First-principles data

With PET-OMat-S (machine-learned potential), we obtain for BeCu2GeTe4 in I-4 an enthalpy of formation of -0.17 eV per atom. Calculations on L12 VPd3 with optB88-vdW (remark: not the ground state) yield an enthalpy of formation of -0.22 eV per atom. Calculations on TiCu4ZnAl2 in P4/mmm with PBEsol yield an enthalpy of formation of -0.22 eV per atom. Calculations on Ti3TaMoAl in I4/mmm with r²SCAN yield an enthalpy of formation of -0.15 eV per atom. Calculations on Y4GaN5 in C2/m with LDA (remark: doubtful: it includes the strain energy of another functional's geometry) yield an enthalpy of formation of -1.87 eV per atom. Calculations on LiNbO3-type ZnPbO3 with MACE-MPA-0 (machine-learned potential) yield an enthalpy of formation of -1.21 eV per atom. With SevenNet-0 (machine-learned potential), we obtain for ordered K1.5Na0.5Se in P-4m2 an enthalpy of formation of -1.09 eV per atom. Calculations on ordered Cd0.8Hg0.2Se0.2Te0.8 in Imm2 with r2SCAN+D3(BJ) (remark: doubtful: it includes the strain energy of another functional's geometry) yield an enthalpy of formation of -0.47 eV per atom.